## TiV2W [Immm], -3% biaxial strain in the (100) plane
vdW-DF3-opt2 results
theoretical band gap: 0.00 eV

## C6N12O16 [P21/c, No. 14], under 2 GPa
DD-PBE0 results
theoretical direct band gap: 5.535 eV